Relaxed structures from a DFT study of interstitial O at the Sb core of the 30° Shockley partial in GaSb (F-43m)

They can include metastable forms and reference structures, such as a clean host or a free molecule. Learned potentials proposed many of the starting structures, and made any amorphous part.

The defect in the dipole's cell (Ga288OSb288, charge -2), relaxed in r2SCAN:
577
Lattice="23.1983 -21.2788 1.0439 21.9976 21.2788 -0.9209 0 0 17.3492" pbc="T T T"
Sb 13.515 10.176 -0.391
Ga 31.078 11.073 -0.309
Sb 18.603 6.632 -0.201
Sb 26.128 6.623 -0.163
Ga 21.112 7.507 -0.164
Ga 28.623 7.507 -0.22
Sb 21.085 10.161 -0.177
Sb 28.594 10.157 -0.224
Ga 16.041 11.05 -0.249
Ga 23.59 11.042 -0.17
Sb 16.07 13.716 -0.219
Ga 26.092 14.583 -0.162
Sb 23.704 3.082 -0.078
Ga 18.664 3.977 -0.129
Ga 26.196 3.971 -0.105
Sb 23.593 13.694 -0.132
Ga 18.594 14.593 -0.143
Sb 26.119 17.227 -0.089
Sb 18.662 17.251 -0.054
Ga 16.462 0.443 0.047
Ga 21.187 18.149 -0.025
Sb 14.023 -0.482 0.071
Ga 23.825 0.429 0.055
Sb 18.999 -3.989 0.234
Ga 14.032 -3.14 0.302
Ga 29.063 -3.095 0.267
Sb 34.226 -3.874 0.433
Ga 11.611 -6.811 0.505
Ga 34.209 -6.56 0.533
Sb 11.62 -4.2 0.515
Sb 9.081 -7.578 0.646
Ga 6.577 -3.071 0.715
Ga 36.773 -3.036 0.93
Ga 4.343 0.387 1.01
Sb 6.788 -0.481 1.14
Sb 44.595 -0.463 1.184
Ga 42.123 0.442 1.248
Sb 4.584 3.059 1.316
Sb 36.934 -0.39 1.409
Ga 7.136 3.919 1.4
Sb 7.194 6.607 1.502
Ga 37.318 4.056 1.626
Sb 37.357 6.694 1.663
Ga 9.709 7.533 1.661
Ga 12.258 11.103 1.748
Sb 12.349 3.022 1.842
Sb 34.832 3.22 1.828
Ga 32.362 7.57 1.802
Sb 32.343 10.208 1.831
Sb 10.362 -0.636 1.917
Ga 14.842 3.968 1.937
Sb 14.812 6.635 1.859
Sb 29.887 6.637 1.939
Sb 17.313 10.176 1.934
Ga 29.945 3.982 2.007
Sb 22.372 6.623 2.016
Ga 17.328 7.514 1.953
Ga 24.873 7.505 2.007
Sb 24.845 10.158 1.996
Ga 27.343 11.044 1.954
Ga 19.828 11.053 1.989
Sb 19.845 13.711 2.029
Sb 27.342 13.692 1.985
Ga 22.356 14.597 2.048
Sb 32.518 -0.435 2.133
Sb 19.935 3.088 2.067
Sb 27.46 3.089 2.067
Ga 22.436 3.968 2.078
Sb 22.414 17.253 2.136
Ga 24.925 18.156 2.112
Sb 25.128 -0.456 2.215
Ga 12.76 0.374 2.199
Ga 20.083 0.437 2.241
Ga 27.618 0.435 2.17
Sb 17.597 -0.447 2.293
Sb 20.27 -18.171 2.387
Ga 22.778 -17.275 2.355
Sb 22.841 -14.618 2.436
Ga 25.354 -13.734 2.447
Ga 22.83 -6.644 2.445
Sb 22.768 -3.989 2.375
Ga 17.742 -3.101 2.401
Ga 25.269 -3.108 2.378
Ga 17.853 -13.71 2.5
Sb 17.855 -11.061 2.526
Sb 25.374 -11.073 2.478
Ga 20.354 -10.179 2.479
Ga 27.889 -10.192 2.527
Sb 20.329 -7.526 2.462
Sb 27.878 -7.531 2.498
Ga 15.309 -6.646 2.54
Sb 15.258 -3.994 2.496
Sb 30.351 -3.978 2.479
Ga 32.861 -3.052 2.53
Ga 30.392 -6.638 2.576
Ga 10.32 -3.204 2.603
Sb 32.936 -11.072 2.67
Ga 12.849 -10.204 2.668
Sb 12.829 -7.562 2.704
Sb 35.478 -7.496 2.738
Ga 34.809 0.707 2.662
Ga 7.835 -6.687 2.833
Sb 7.825 -4.052 2.837
Ga 38.012 -6.651 2.981
Sb 38.067 -3.99 3.071
Ga 40.618 -3.127 3.168
Sb 3.07 -0.454 3.184
Ga 0.599 0.445 3.279
Sb 40.891 -0.473 3.403
Ga 38.425 0.393 3.505
Sb 8.504 3.203 3.614
Sb 38.542 3.085 3.736
Ga 36.113 7.565 3.85
Ga 8.937 0.609 3.862
Ga 11.03 4.058 3.892
Sb 11.019 6.702 3.856
Sb 13.536 10.213 3.949
Ga 33.626 4.173 3.988
Sb 33.591 6.779 3.982
Ga 13.546 7.543 4.002
Ga 31.097 11.069 4.025
Sb 18.596 6.631 4.142
Ga 28.634 7.522 4.114
Sb 28.601 10.172 4.111
Ga 16.054 11.08 4.09
Sb 16.07 13.742 4.124
Sb 16.144 3.094 4.151
Sb 31.208 3.092 4.159
Ga 18.656 3.973 4.216
Ga 26.198 3.97 4.231
Sb 26.14 6.625 4.172
Ga 21.106 7.509 4.176
Sb 21.089 10.167 4.161
Ga 23.596 11.053 4.168
Sb 23.612 13.71 4.203
Ga 18.594 14.604 4.202
Ga 26.118 14.605 4.171
Sb 26.181 17.262 4.247
Ga 31.274 0.411 4.312
Sb 23.707 3.085 4.257
Sb 18.648 17.26 4.298
Ga 21.17 18.153 4.317
Sb 21.382 -0.452 4.399
Sb 28.804 -0.454 4.393
Ga 23.867 0.433 4.375
Ga 16.297 0.453 4.447
Sb 24.014 -18.168 4.516
Ga 26.545 -17.277 4.522
Ga 21.501 -3.105 4.532
Sb 13.807 -0.455 4.501
Ga 19.028 -17.276 4.574
Sb 19.089 -14.618 4.648
Sb 26.606 -14.616 4.617
Ga 21.591 -13.729 4.612
Sb 21.603 -11.071 4.644
Ga 24.11 -10.188 4.643
Sb 24.089 -7.532 4.623
Ga 19.072 -6.643 4.63
Sb 19.012 -3.992 4.566
Sb 26.541 -3.997 4.571
Ga 29.046 -3.099 4.61
Ga 29.133 -13.737 4.691
Sb 29.162 -11.068 4.709
Ga 16.606 -10.176 4.703
Sb 16.579 -7.53 4.693
Ga 26.599 -6.653 4.651
Ga 13.993 -3.103 4.666
Sb 14.119 -11.081 4.799
Ga 31.685 -10.176 4.826
Sb 31.698 -7.498 4.771
Sb 34.246 -3.877 4.768
Ga 11.544 -6.601 4.856
Ga 34.219 -6.563 4.869
Sb 11.494 -3.929 4.865
O 10.355 0.159 4.908
Sb 9.078 -7.562 4.982
Ga 6.703 -3.128 5.083
Ga 36.817 -3.079 5.246
Sb 6.898 -0.458 5.241
Ga 34.898 0.701 5.175
Ga 4.416 0.469 5.312
Sb 44.524 -0.457 5.552
Ga 42.045 0.444 5.635
Sb 4.62 3.125 5.637
Sb 37.182 -0.461 5.69
Ga 7.165 4.02 5.759
Sb 7.195 6.675 5.838
Ga 11.796 0.575 5.943
Ga 37.346 4.061 5.92
Sb 37.367 6.698 5.993
Ga 9.734 7.516 6.024
Sb 12.267 3.166 6.117
Sb 34.876 3.199 6.076
Ga 12.259 11.108 6.091
Sb 14.795 6.608 6.204
Ga 32.354 7.579 6.185
Sb 32.341 10.213 6.188
Ga 14.843 3.927 6.297
Ga 29.935 3.985 6.305
Sb 29.88 6.64 6.277
Ga 17.312 7.502 6.295
Ga 24.874 7.503 6.339
Sb 17.309 10.167 6.268
Sb 24.843 10.156 6.332
Ga 19.826 11.046 6.327
Ga 27.342 11.039 6.293
Sb 27.332 13.688 6.33
Sb 32.746 -0.377 6.413
Sb 19.938 3.084 6.403
Sb 27.453 3.088 6.407
Ga 22.436 3.967 6.414
Sb 22.373 6.622 6.35
Sb 19.85 13.705 6.362
Ga 22.362 14.596 6.38
Ga 24.934 18.16 6.43
Ga 20.102 0.432 6.543
Sb 22.422 17.254 6.46
Sb 17.624 -0.451 6.592
Sb 25.091 -0.46 6.578
Ga 27.568 0.434 6.551
Sb 20.255 -18.168 6.728
Ga 22.768 -17.272 6.694
Sb 22.762 -3.992 6.716
Ga 17.733 -3.105 6.715
Ga 25.262 -3.111 6.718
Sb 22.836 -14.615 6.775
Ga 17.86 -13.706 6.829
Ga 25.35 -13.727 6.785
Sb 25.374 -11.066 6.815
Ga 20.355 -10.177 6.818
Sb 20.325 -7.525 6.803
Sb 27.888 -7.52 6.834
Ga 22.826 -6.645 6.785
Sb 15.255 -4.006 6.827
Sb 30.374 -3.955 6.81
Sb 17.857 -11.058 6.863
Ga 27.892 -10.184 6.866
Ga 15.319 -6.651 6.863
Ga 30.405 -6.621 6.91
Ga 32.889 -3.013 6.852
Sb 32.946 -11.083 7.027
Ga 12.848 -10.207 6.964
Sb 12.834 -7.569 6.96
Sb 35.474 -7.492 7.083
Ga 7.825 -6.705 7.175
Ga 10.316 -3.202 7.175
Ga 38.005 -6.645 7.335
Sb 7.832 -4.068 7.257
Sb 38.047 -3.982 7.44
Ga 40.593 -3.115 7.519
Sb 3.123 -0.446 7.472
Ga 0.646 0.45 7.567
Ga 7.875 0.395 7.571
Sb 10.265 -0.629 7.845
Sb 40.769 -0.451 7.796
Ga 38.283 0.484 7.942
Sb 8.375 3.036 7.925
Sb 38.514 3.143 8.087
Sb 10.977 6.573 8.237
Ga 36.111 7.568 8.182
Ga 10.951 3.876 8.28
Ga 33.641 4.009 8.298
Sb 33.627 6.664 8.305
Ga 13.502 7.493 8.341
Sb 13.515 10.176 8.285
Sb 28.594 10.155 8.45
Ga 16.04 11.05 8.425
Ga 31.077 11.072 8.363
Sb 16.148 3.027 8.495
Sb 31.174 3.12 8.484
Ga 18.637 3.958 8.545
Sb 18.595 6.619 8.475
Sb 26.127 6.622 8.511
Ga 21.104 7.501 8.512
Ga 28.622 7.505 8.454
Sb 21.084 10.159 8.499
Ga 23.59 11.043 8.505
Sb 16.07 13.716 8.456
Sb 23.594 13.699 8.544
Ga 18.595 14.594 8.531
Ga 26.095 14.587 8.512
Sb 13.874 -0.493 8.586
Ga 31.402 0.478 8.555
Sb 23.703 3.08 8.596
Ga 26.194 3.969 8.569
Sb 26.121 17.241 8.592
Sb 18.661 17.252 8.62
Ga 21.186 18.151 8.647
Sb 21.336 -0.455 8.748
Sb 28.909 -0.446 8.689
Ga 23.822 0.426 8.728
Sb 24.021 -18.164 8.844
Ga 16.327 0.354 8.763
Ga 19.024 -17.27 8.918
Ga 26.547 -17.268 8.856
Sb 18.992 -3.988 8.9
Sb 26.552 -3.989 8.905
Ga 21.485 -3.108 8.87
Ga 29.062 -3.096 8.941
Sb 19.084 -14.613 8.987
Sb 26.609 -14.608 8.952
Ga 21.588 -13.728 8.952
Ga 29.132 -13.72 9.04
Sb 21.606 -11.07 8.981
Ga 16.596 -10.184 9.041
Ga 24.113 -10.186 8.981
Sb 16.566 -7.536 9.031
Sb 24.097 -7.529 8.959
Ga 19.058 -6.641 8.969
Ga 26.607 -6.647 8.986
Ga 14.059 -3.074 9.027
Sb 14.097 -11.063 9.131
Sb 29.158 -11.056 9.054
Sb 31.691 -7.494 9.112
Sb 34.226 -3.873 9.109
Ga 31.683 -10.171 9.167
Ga 11.611 -6.805 9.181
Ga 34.211 -6.558 9.211
Sb 11.654 -4.2 9.192
Sb 9.083 -7.579 9.316
Ga 6.612 -3.138 9.452
Ga 36.774 -3.034 9.605
Sb 6.627 -0.471 9.701
Ga 4.202 0.471 9.737
Sb 44.595 -0.46 9.856
Ga 42.122 0.444 9.921
Sb 4.568 3.114 9.993
Sb 36.934 -0.389 10.081
Ga 7.13 3.972 10.076
Sb 7.181 6.64 10.172
Ga 37.319 4.057 10.299
Sb 37.356 6.694 10.334
Ga 9.716 7.5 10.366
Ga 12.255 11.094 10.427
Sb 12.354 2.992 10.485
Sb 34.832 3.221 10.502
Sb 14.805 6.621 10.533
Ga 32.362 7.563 10.473
Sb 32.344 10.199 10.5
Ga 14.844 3.956 10.603
Sb 29.887 6.633 10.612
Ga 17.32 7.506 10.627
Sb 17.308 10.168 10.608
Ga 27.341 11.036 10.627
Sb 19.931 3.08 10.736
Sb 27.46 3.087 10.74
Ga 29.944 3.979 10.68
Sb 22.369 6.618 10.689
Ga 24.87 7.5 10.681
Sb 24.841 10.153 10.67
Ga 19.823 11.047 10.664
Sb 19.839 13.706 10.704
Sb 27.334 13.684 10.661
Ga 22.351 14.592 10.724
Sb 10.375 -0.673 10.753
Sb 32.517 -0.434 10.807
Ga 12.807 0.355 10.827
Ga 27.619 0.434 10.842
Ga 22.43 3.963 10.75
Sb 22.401 17.248 10.811
Ga 24.909 18.146 10.79
Sb 25.13 -0.458 10.886
Ga 20.08 0.428 10.915
Ga 22.775 -17.272 11.029
Sb 22.767 -3.992 11.046
Sb 17.601 -0.464 10.957
Sb 20.268 -18.169 11.06
Sb 22.838 -14.615 11.111
Ga 25.351 -13.731 11.125
Sb 20.329 -7.527 11.133
Ga 22.83 -6.646 11.119
Ga 17.75 -3.112 11.081
Ga 25.268 -3.11 11.051
Ga 17.853 -13.711 11.172
Sb 17.855 -11.063 11.198
Sb 25.371 -11.071 11.155
Ga 20.354 -10.18 11.152
Ga 27.884 -10.184 11.21
Sb 27.875 -7.525 11.177
Ga 15.321 -6.672 11.218
Sb 15.279 -4.031 11.169
Sb 30.35 -3.976 11.155
Ga 32.86 -3.051 11.206
Ga 12.852 -10.221 11.337
Ga 30.391 -6.636 11.255
Ga 10.346 -3.269 11.295
Ga 34.809 0.708 11.335
Sb 32.939 -11.096 11.362
Sb 12.838 -7.585 11.366
Sb 35.476 -7.502 11.414
Ga 7.832 -6.719 11.506
Sb 7.848 -4.083 11.562
Ga 38.009 -6.655 11.657
Sb 38.064 -3.993 11.745
Ga 8.117 0.424 11.738
Ga 40.613 -3.129 11.841
Sb 3.025 -0.464 11.9
Ga 0.561 0.448 11.97
Sb 40.887 -0.473 12.075
Ga 38.422 0.394 12.178
Sb 8.43 3.053 12.235
Sb 38.541 3.086 12.411
Ga 36.113 7.56 12.524
Ga 11.006 3.859 12.578
Sb 10.994 6.559 12.559
Sb 13.514 10.173 12.624
Ga 33.626 4.172 12.663
Sb 33.59 6.778 12.657
Ga 13.51 7.49 12.675
Ga 31.098 11.049 12.696
Sb 16.14 3.074 12.822
Sb 31.207 3.092 12.834
Sb 18.592 6.62 12.813
Sb 26.139 6.622 12.845
Ga 21.102 7.501 12.85
Ga 28.633 7.516 12.787
Sb 21.084 10.159 12.835
Sb 28.6 10.164 12.785
Ga 23.591 11.045 12.842
Ga 16.035 11.055 12.764
Sb 16.057 13.723 12.797
Ga 26.109 14.589 12.848
Sb 23.708 3.082 12.929
Ga 18.65 3.961 12.884
Ga 26.198 3.967 12.904
Sb 23.604 13.701 12.879
Ga 18.582 14.592 12.876
Sb 26.158 17.244 12.924
Ga 23.877 0.431 13.047
Ga 31.274 0.411 12.987
Sb 18.635 17.25 12.971
Ga 21.154 18.146 12.994
Sb 21.396 -0.456 13.066
Sb 28.803 -0.453 13.068
Ga 16.295 0.424 13.099
Sb 24 -18.168 13.194
Ga 19.026 -17.275 13.25
Ga 26.527 -17.274 13.216
Sb 19.023 -4 13.242
Sb 26.54 -3.996 13.247
Ga 21.509 -3.108 13.209
Sb 13.801 -0.489 13.167
Sb 19.087 -14.617 13.323
Sb 26.599 -14.614 13.299
Ga 21.589 -13.729 13.289
Sb 21.601 -11.071 13.32
Ga 24.108 -10.189 13.321
Sb 24.088 -7.532 13.299
Ga 19.078 -6.65 13.307
Ga 26.597 -6.652 13.33
Ga 14.016 -3.135 13.321
Ga 29.044 -3.096 13.284
Ga 29.126 -13.739 13.376
Sb 29.158 -11.07 13.389
Ga 16.61 -10.189 13.382
Sb 16.588 -7.546 13.371
Sb 31.696 -7.502 13.447
Sb 34.245 -3.879 13.443
Sb 14.121 -11.088 13.473
Ga 31.682 -10.181 13.505
Ga 11.557 -6.66 13.524
Ga 34.217 -6.566 13.544
Sb 11.529 -4 13.537
Sb 9.08 -7.588 13.654
Ga 6.674 -3.156 13.776
Ga 34.898 0.701 13.848
Ga 36.816 -3.081 13.921
Sb 6.896 -0.494 13.925
Ga 4.405 0.428 14.016
Sb 44.499 -0.464 14.238
Ga 42.027 0.444 14.313
Sb 4.6 3.091 14.318
Sb 37.181 -0.462 14.365
Ga 7.151 3.953 14.41
Sb 7.194 6.625 14.5
Ga 37.346 4.061 14.597
Sb 37.365 6.698 14.671
Ga 9.728 7.482 14.694
Sb 34.875 3.199 14.752
Ga 12.253 11.095 14.763
Sb 12.315 3.017 14.85
Sb 14.794 6.609 14.876
Ga 32.354 7.576 14.861
Sb 17.305 10.162 14.942
Sb 32.342 10.209 14.865
Ga 14.839 3.938 14.957
Ga 29.935 3.985 14.98
Sb 22.375 6.621 15.023
Sb 29.88 6.639 14.953
Ga 17.313 7.499 14.965
Ga 24.875 7.5 15.013
Sb 24.842 10.152 15.006
Ga 19.822 11.041 15
Ga 27.34 11.032 14.966
Sb 19.843 13.699 15.036
Sb 27.33 13.678 15.005
Sb 32.745 -0.377 15.087
Sb 19.942 3.086 15.073
Sb 27.453 3.088 15.082
Ga 22.44 3.967 15.087
Ga 22.354 14.589 15.056
Sb 22.408 17.245 15.133
Ga 24.916 18.146 15.111
Sb 17.656 -0.458 15.231
Ga 20.129 0.436 15.209
Ga 27.57 0.435 15.228
Sb 25.094 -0.459 15.255
Sb 20.25 -18.169 15.406
Ga 22.763 -17.273 15.378
Sb 22.766 -3.992 15.394
Ga 17.755 -3.112 15.397
Ga 25.265 -3.11 15.396
Ga 12.556 0.395 15.363
Sb 22.832 -14.616 15.452
Ga 17.86 -13.709 15.508
Ga 25.347 -13.73 15.47
Sb 17.858 -11.061 15.544
Sb 25.373 -11.069 15.493
Ga 20.355 -10.18 15.496
Ga 27.891 -10.189 15.547
Sb 20.328 -7.528 15.482
Sb 27.887 -7.524 15.511
Ga 15.325 -6.668 15.538
Ga 22.827 -6.646 15.463
Sb 15.277 -4.019 15.482
Sb 30.372 -3.952 15.482
Ga 32.888 -3.013 15.526
Ga 12.853 -10.222 15.643
Sb 12.842 -7.586 15.641
Ga 30.402 -6.617 15.581
Sb 32.942 -11.109 15.695
Sb 35.47 -7.502 15.755
Ga 7.827 -6.73 15.843
Ga 10.309 -3.263 15.803
Sb 7.82 -4.102 15.93
Ga 38 -6.652 16.008
Sb 38.044 -3.987 16.114
Ga 40.589 -3.118 16.196
Sb 3.102 -0.468 16.16
Ga 0.638 0.445 16.243
Sb 10.273 -0.665 16.348
Ga 7.854 0.398 16.261
Sb 40.761 -0.454 16.475
Ga 38.278 0.483 16.619
Sb 8.4 3.026 16.588
Sb 38.512 3.142 16.764
Sb 10.983 6.564 16.904
Ga 36.111 7.569 16.862
Ga 10.981 3.864 16.958
Ga 33.641 4.01 16.974
Sb 33.627 6.666 16.983
Ga 13.503 7.494 17.015
Ga 31.402 0.478 17.231
Sb 16.164 3.083 17.166
Sb 31.174 3.121 17.16
Sb 21.338 -0.453 17.424
Sb 28.91 -0.445 17.366
Sb 24.021 -18.171 17.522
Ga 26.554 -17.29 17.548
Ga 21.491 -3.105 17.547
Ga 19.022 -17.272 17.597
Sb 26.611 -14.627 17.628
Ga 21.587 -13.729 17.63
Sb 24.098 -7.528 17.636
Ga 19.06 -6.643 17.647
Sb 26.554 -3.988 17.581
Sb 19.083 -14.615 17.666
Ga 29.14 -13.759 17.713
Sb 21.607 -11.071 17.659
Sb 29.162 -11.083 17.724
Ga 16.595 -10.183 17.72
Ga 24.113 -10.186 17.658
Sb 16.565 -7.533 17.714
Ga 26.608 -6.646 17.662
Sb 14.096 -11.062 17.816
Ga 31.677 -10.169 17.826
Sb 31.688 -7.494 17.778
